{"compound": "Ru3Rh7", "space_group": "P-6m2, No. 187", "system": "start: PBEsol", "method": "G0W0 from PBEsol", "electron lifetime at 2 eV (G0W0 on PBEsol) [fs]": 3.8, "electron IMFP at 2 eV from PBEsol-based G0W0 [nm]": 3.1, "G0W0/PBEsol hot-hole lifetime at 2 eV [fs]": 3.6, "hole IMFP at 2 eV from PBEsol-based G0W0 [nm]": 1.0, "electron IMFP at 5 eV from PBEsol-based G0W0 [nm]": 2.1}
{"compound": "L12 FePd3", "method": "G0W0 from PBEsol", "electron lifetime at 2 eV (G0W0 on PBEsol) [fs]": 2.7, "electron IMFP at 2 eV from PBEsol-based G0W0 [nm]": 2.8, "electron IMFP at 5 eV from PBEsol-based G0W0 [nm]": 1.7, "G0W0/PBEsol hot-hole lifetime at 2 eV [fs]": 3.2, "hole IMFP at 2 eV from PBEsol-based G0W0 [nm]": 0.9, "PBEsol-based G₀W₀ electron inelastic mean free path ratio (majority over minority spin) at 2 eV": 6.4}
{"compound": "rock-salt YAs", "space_group": "Fm-3m", "system": "start: PBEsol", "method": "G0W0 from PBEsol", "electron lifetime at 2 eV (G0W0 on PBEsol) [fs]": 11.9, "electron IMFP at 2 eV from PBEsol-based G0W0 [nm]": 9.8, "G0W0/PBEsol hot-hole lifetime at 2 eV [fs]": 8.2, "hole IMFP at 2 eV from PBEsol-based G0W0 [nm]": 2.6, "electron IMFP at 5 eV from PBEsol-based G0W0 [nm]": 2.0}
{"compound": "Mn3Ir", "space_group": "P63/mmc, No. 194", "method": "G0W0 from PBEsol", "electron lifetime at 2 eV (G0W0 on PBEsol) [fs]": 2.5, "electron IMFP at 2 eV from PBEsol-based G0W0 [nm]": 0.5, "electron IMFP at 5 eV from PBEsol-based G0W0 [nm]": 0.8, "G0W0/PBEsol hot-hole lifetime at 2 eV [fs]": 3.4, "hole IMFP at 2 eV from PBEsol-based G0W0 [nm]": 0.6, "PBEsol-based G₀W₀ electron inelastic mean free path ratio (majority over minority spin) at 2 eV": 3.4}
{"compound": "L12 CoPt3", "method": "G0W0 from PBEsol", "electron lifetime at 2 eV (G0W0 on PBEsol) [fs]": 3.1, "electron IMFP at 2 eV from PBEsol-based G0W0 [nm]": 2.7, "electron IMFP at 5 eV from PBEsol-based G0W0 [nm]": 2.0, "G0W0/PBEsol hot-hole lifetime at 2 eV [fs]": 2.2, "hole IMFP at 2 eV from PBEsol-based G0W0 [nm]": 0.8, "PBEsol-based G₀W₀ electron inelastic mean free path ratio (majority over minority spin) at 2 eV": 3.6}
{"compound": "Sc2Ni3", "space_group": "I4/mmm", "system": "start: PBEsol", "method": "G0W0 from PBEsol", "electron lifetime at 2 eV (G0W0 on PBEsol) [fs]": 6.1, "electron IMFP at 2 eV from PBEsol-based G0W0 [nm]": 1.4, "G0W0/PBEsol hot-hole lifetime at 2 eV [fs]": 2.1, "hole IMFP at 2 eV from PBEsol-based G0W0 [nm]": 0.2, "electron IMFP at 5 eV from PBEsol-based G0W0 [nm]": 0.4}
{"compound": "ScNi5", "space_group": "P6/mmm, No. 191", "method": "G0W0 from PBEsol", "electron lifetime at 2 eV (G0W0 on PBEsol) [fs]": 7.0, "electron IMFP at 2 eV from PBEsol-based G0W0 [nm]": 2.1, "electron IMFP at 5 eV from PBEsol-based G0W0 [nm]": 1.0, "G0W0/PBEsol hot-hole lifetime at 2 eV [fs]": 1.7, "hole IMFP at 2 eV from PBEsol-based G0W0 [nm]": 0.3, "PBEsol-based G₀W₀ electron inelastic mean free path ratio (majority over minority spin) at 2 eV": 1.56}
{"compound": "ScHf3N4", "space_group": "Pm-3m, No. 221", "system": "start: PBEsol", "method": "G0W0 from PBEsol", "electron lifetime at 2 eV (G0W0 on PBEsol) [fs]": 7.2, "electron IMFP at 2 eV from PBEsol-based G0W0 [nm]": 6.2, "G0W0/PBEsol hot-hole lifetime at 2 eV [fs]": 7.6, "hole IMFP at 2 eV from PBEsol-based G0W0 [nm]": 6.8, "electron IMFP at 5 eV from PBEsol-based G0W0 [nm]": 1.1}
{"compound": "MnFe6Si", "space_group": "Cmmm", "method": "G0W0 from PBEsol", "electron lifetime at 2 eV (G0W0 on PBEsol) [fs]": 2.9, "electron IMFP at 2 eV from PBEsol-based G0W0 [nm]": 0.7, "electron IMFP at 5 eV from PBEsol-based G0W0 [nm]": 0.7, "G0W0/PBEsol hot-hole lifetime at 2 eV [fs]": 3.4, "hole IMFP at 2 eV from PBEsol-based G0W0 [nm]": 0.3, "PBEsol-based G₀W₀ electron inelastic mean free path ratio (majority over minority spin) at 2 eV": 3.9}
{"compound": "ScAl2Ge2", "space_group": "P-3m1", "system": "start: PBEsol", "method": "G0W0 from PBEsol", "electron lifetime at 2 eV (G0W0 on PBEsol) [fs]": 3.5, "electron IMFP at 2 eV from PBEsol-based G0W0 [nm]": 1.7, "G0W0/PBEsol hot-hole lifetime at 2 eV [fs]": 14.3, "hole IMFP at 2 eV from PBEsol-based G0W0 [nm]": 8.3, "electron IMFP at 5 eV from PBEsol-based G0W0 [nm]": 0.8}
{"compound": "VIr2", "space_group": "I41/amd, No. 141", "method": "G0W0 from PBEsol", "electron lifetime at 2 eV (G0W0 on PBEsol) [fs]": 3.3, "electron IMFP at 2 eV from PBEsol-based G0W0 [nm]": 1.1, "electron IMFP at 5 eV from PBEsol-based G0W0 [nm]": 1.2, "G0W0/PBEsol hot-hole lifetime at 2 eV [fs]": 7.1, "hole IMFP at 2 eV from PBEsol-based G0W0 [nm]": 1.7, "PBEsol-based G₀W₀ electron inelastic mean free path ratio (majority over minority spin) at 2 eV": 1.13}
{"compound": "Au2InGa2", "space_group": "P63/mmc, No. 194", "system": "start: PBEsol", "method": "G0W0 from PBEsol", "electron lifetime at 2 eV (G0W0 on PBEsol) [fs]": 11.8, "electron IMFP at 2 eV from PBEsol-based G0W0 [nm]": 11.9, "G0W0/PBEsol hot-hole lifetime at 2 eV [fs]": 9.2, "hole IMFP at 2 eV from PBEsol-based G0W0 [nm]": 8.2, "electron IMFP at 5 eV from PBEsol-based G0W0 [nm]": 2.5}
{"compound": "L21 ScCu2Al", "system": "start: PBEsol", "method": "G0W0 from PBEsol", "electron lifetime at 2 eV (G0W0 on PBEsol) [fs]": 10.1, "electron IMFP at 2 eV from PBEsol-based G0W0 [nm]": 3.14, "G0W0/PBEsol hot-hole lifetime at 2 eV [fs]": 5.9, "hole IMFP at 2 eV from PBEsol-based G0W0 [nm]": 2.9, "electron IMFP at 5 eV from PBEsol-based G0W0 [nm]": 0.8}
{"compound": "L12 Pd3Sn", "space_group": "Pm-3m", "system": "start: PBEsol", "method": "G0W0 from PBEsol", "electron lifetime at 2 eV (G0W0 on PBEsol) [fs]": 13.3, "electron IMFP at 2 eV from PBEsol-based G0W0 [nm]": 13.5, "G0W0/PBEsol hot-hole lifetime at 2 eV [fs]": 4.2, "hole IMFP at 2 eV from PBEsol-based G0W0 [nm]": 0.9, "electron IMFP at 5 eV from PBEsol-based G0W0 [nm]": 2.5}
{"compound": "Sc3Se2S2", "space_group": "C2/m, No. 12", "system": "start: PBEsol", "method": "G0W0 from PBEsol", "electron lifetime at 2 eV (G0W0 on PBEsol) [fs]": 2.3, "electron IMFP at 2 eV from PBEsol-based G0W0 [nm]": 0.4, "G0W0/PBEsol hot-hole lifetime at 2 eV [fs]": 15.4, "hole IMFP at 2 eV from PBEsol-based G0W0 [nm]": 4.4, "electron IMFP at 5 eV from PBEsol-based G0W0 [nm]": 0.83}
{"compound": "rock salt TiN", "system": "start: PBEsol", "method": "G0W0 from PBEsol", "electron lifetime at 2 eV (G0W0 on PBEsol) [fs]": 2.9, "electron IMFP at 2 eV from PBEsol-based G0W0 [nm]": 0.75, "G0W0/PBEsol hot-hole lifetime at 2 eV [fs]": 5.7, "hole IMFP at 2 eV from PBEsol-based G0W0 [nm]": 4.4, "electron IMFP at 5 eV from PBEsol-based G0W0 [nm]": 0.4}
{"compound": "Ti5Tc3", "space_group": "P4/mmm", "system": "start: PBEsol", "method": "G0W0 from PBEsol", "electron lifetime at 2 eV (G0W0 on PBEsol) [fs]": 7.4, "electron IMFP at 2 eV from PBEsol-based G0W0 [nm]": 1.5, "G0W0/PBEsol hot-hole lifetime at 2 eV [fs]": 4.3, "hole IMFP at 2 eV from PBEsol-based G0W0 [nm]": 0.8, "electron IMFP at 5 eV from PBEsol-based G0W0 [nm]": 0.7}
{"compound": "MgTi4N5", "space_group": "Immm, No. 71", "system": "start: PBEsol", "method": "G0W0 from PBEsol", "electron lifetime at 2 eV (G0W0 on PBEsol) [fs]": 2.79, "electron IMFP at 2 eV from PBEsol-based G0W0 [nm]": 0.5, "G0W0/PBEsol hot-hole lifetime at 2 eV [fs]": 10.7, "hole IMFP at 2 eV from PBEsol-based G0W0 [nm]": 4.1, "electron IMFP at 5 eV from PBEsol-based G0W0 [nm]": 0.3}
{"compound": "Mn3GeC", "space_group": "I4/mcm, No. 140", "method": "G0W0 from PBEsol", "electron lifetime at 2 eV (G0W0 on PBEsol) [fs]": 3.1, "electron IMFP at 2 eV from PBEsol-based G0W0 [nm]": 0.7, "electron IMFP at 5 eV from PBEsol-based G0W0 [nm]": 0.4, "G0W0/PBEsol hot-hole lifetime at 2 eV [fs]": 3.0, "hole IMFP at 2 eV from PBEsol-based G0W0 [nm]": 0.5, "PBEsol-based G₀W₀ electron inelastic mean free path ratio (majority over minority spin) at 2 eV": 0.88}
{"compound": "Ti5Nb3", "space_group": "P4/mmm, No. 123", "system": "start: PBEsol", "method": "G0W0 from PBEsol", "electron lifetime at 2 eV (G0W0 on PBEsol) [fs]": 3.8, "electron IMFP at 2 eV from PBEsol-based G0W0 [nm]": 1.5, "G0W0/PBEsol hot-hole lifetime at 2 eV [fs]": 2.6, "hole IMFP at 2 eV from PBEsol-based G0W0 [nm]": 0.8, "electron IMFP at 5 eV from PBEsol-based G0W0 [nm]": 0.5}
{"compound": "Fe2Co2Ge", "space_group": "R-3m, No. 166", "method": "G0W0 from PBEsol", "electron lifetime at 2 eV (G0W0 on PBEsol) [fs]": 2.8, "electron IMFP at 2 eV from PBEsol-based G0W0 [nm]": 1.8, "electron IMFP at 5 eV from PBEsol-based G0W0 [nm]": 1.0, "G0W0/PBEsol hot-hole lifetime at 2 eV [fs]": 3.9, "hole IMFP at 2 eV from PBEsol-based G0W0 [nm]": 0.4, "PBEsol-based G₀W₀ electron inelastic mean free path ratio (majority over minority spin) at 2 eV": 7.3}
{"compound": "auricupride (Cu3Au)", "system": "start: PBEsol", "method": "G0W0 from PBEsol", "electron lifetime at 2 eV (G0W0 on PBEsol) [fs]": 13.3, "electron IMFP at 2 eV from PBEsol-based G0W0 [nm]": 18.2, "G0W0/PBEsol hot-hole lifetime at 2 eV [fs]": 16.6, "hole IMFP at 2 eV from PBEsol-based G0W0 [nm]": 3.22, "electron IMFP at 5 eV from PBEsol-based G0W0 [nm]": 3.3}
{"compound": "half-Heusler MnCoSb", "space_group": "F-43m, No. 216", "method": "G0W0 from PBEsol", "electron lifetime at 2 eV (G0W0 on PBEsol) [fs]": 4.2, "electron IMFP at 2 eV from PBEsol-based G0W0 [nm]": 1.6, "electron IMFP at 5 eV from PBEsol-based G0W0 [nm]": 1.2, "G0W0/PBEsol hot-hole lifetime at 2 eV [fs]": 2.5, "hole IMFP at 2 eV from PBEsol-based G0W0 [nm]": 0.3, "PBEsol-based G₀W₀ electron inelastic mean free path ratio (majority over minority spin) at 2 eV": 2.9}
{"compound": "RhPd3", "space_group": "I4/mmm, No. 139", "method": "G0W0 from PBEsol", "electron lifetime at 2 eV (G0W0 on PBEsol) [fs]": 4.6, "electron IMFP at 2 eV from PBEsol-based G0W0 [nm]": 5.9, "electron IMFP at 5 eV from PBEsol-based G0W0 [nm]": 2.5, "G0W0/PBEsol hot-hole lifetime at 2 eV [fs]": 1.9, "hole IMFP at 2 eV from PBEsol-based G0W0 [nm]": 0.7, "PBEsol-based G₀W₀ electron inelastic mean free path ratio (majority over minority spin) at 2 eV": 2.38}
{"compound": "Fe2NiB", "space_group": "Pnma, No. 62", "method": "G0W0 from PBEsol", "electron lifetime at 2 eV (G0W0 on PBEsol) [fs]": 2.8, "electron IMFP at 2 eV from PBEsol-based G0W0 [nm]": 0.8, "electron IMFP at 5 eV from PBEsol-based G0W0 [nm]": 0.5, "G0W0/PBEsol hot-hole lifetime at 2 eV [fs]": 2.6, "hole IMFP at 2 eV from PBEsol-based G0W0 [nm]": 0.2, "PBEsol-based G₀W₀ electron inelastic mean free path ratio (majority over minority spin) at 2 eV": 7.97}
{"compound": "TlMn3S6", "space_group": "P-3m1, No. 164", "method": "G0W0 from PBEsol", "electron lifetime at 2 eV (G0W0 on PBEsol) [fs]": 2.7, "electron IMFP at 2 eV from PBEsol-based G0W0 [nm]": 0.7, "electron IMFP at 5 eV from PBEsol-based G0W0 [nm]": 1.4, "G0W0/PBEsol hot-hole lifetime at 2 eV [fs]": 3.9, "hole IMFP at 2 eV from PBEsol-based G0W0 [nm]": 1.1, "PBEsol-based G₀W₀ electron inelastic mean free path ratio (majority over minority spin) at 2 eV": 2.86}
{"compound": "tau-Co23B6", "method": "G0W0 from PBEsol", "electron lifetime at 2 eV (G0W0 on PBEsol) [fs]": 2.9, "electron IMFP at 2 eV from PBEsol-based G0W0 [nm]": 0.9, "electron IMFP at 5 eV from PBEsol-based G0W0 [nm]": 0.6, "G0W0/PBEsol hot-hole lifetime at 2 eV [fs]": 2.1, "hole IMFP at 2 eV from PBEsol-based G0W0 [nm]": 0.2, "PBEsol-based G₀W₀ electron inelastic mean free path ratio (majority over minority spin) at 2 eV": 5.6}
{"compound": "Ag4SbSe5", "space_group": "I4/m, No. 87", "system": "start: PBEsol", "method": "G0W0 from PBEsol", "electron lifetime at 2 eV (G0W0 on PBEsol) [fs]": 14.1, "electron IMFP at 2 eV from PBEsol-based G0W0 [nm]": 9.0, "G0W0/PBEsol hot-hole lifetime at 2 eV [fs]": 3.3, "hole IMFP at 2 eV from PBEsol-based G0W0 [nm]": 1.4, "electron IMFP at 5 eV from PBEsol-based G0W0 [nm]": 1.4}
{"compound": "Fe5GaAl2", "space_group": "I4/mmm, No. 139", "method": "G0W0 from PBEsol", "electron lifetime at 2 eV (G0W0 on PBEsol) [fs]": 2.6, "electron IMFP at 2 eV from PBEsol-based G0W0 [nm]": 1.1, "electron IMFP at 5 eV from PBEsol-based G0W0 [nm]": 0.9, "G0W0/PBEsol hot-hole lifetime at 2 eV [fs]": 2.2, "hole IMFP at 2 eV from PBEsol-based G0W0 [nm]": 0.3, "PBEsol-based G₀W₀ electron inelastic mean free path ratio (majority over minority spin) at 2 eV": 9.4}
{"compound": "Sc3Ir2", "space_group": "P-3m1", "system": "start: PBEsol", "method": "G0W0 from PBEsol", "electron lifetime at 2 eV (G0W0 on PBEsol) [fs]": 6.8, "electron IMFP at 2 eV from PBEsol-based G0W0 [nm]": 1.4, "G0W0/PBEsol hot-hole lifetime at 2 eV [fs]": 6.3, "hole IMFP at 2 eV from PBEsol-based G0W0 [nm]": 0.9, "electron IMFP at 5 eV from PBEsol-based G0W0 [nm]": 0.4}
{"compound": "Fe5GaGe2", "space_group": "I4/mmm, No. 139", "method": "G0W0 from PBEsol", "electron lifetime at 2 eV (G0W0 on PBEsol) [fs]": 2.2, "electron IMFP at 2 eV from PBEsol-based G0W0 [nm]": 0.9, "electron IMFP at 5 eV from PBEsol-based G0W0 [nm]": 1.1, "G0W0/PBEsol hot-hole lifetime at 2 eV [fs]": 2.9, "hole IMFP at 2 eV from PBEsol-based G0W0 [nm]": 0.4, "PBEsol-based G₀W₀ electron inelastic mean free path ratio (majority over minority spin) at 2 eV": 12.6}
{"compound": "SrPdAu4", "space_group": "P-6m2, No. 187", "system": "start: PBEsol", "method": "G0W0 from PBEsol", "electron lifetime at 2 eV (G0W0 on PBEsol) [fs]": 7.91, "electron IMFP at 2 eV from PBEsol-based G0W0 [nm]": 5.9, "G0W0/PBEsol hot-hole lifetime at 2 eV [fs]": 14.5, "hole IMFP at 2 eV from PBEsol-based G0W0 [nm]": 2.1, "electron IMFP at 5 eV from PBEsol-based G0W0 [nm]": 1.1}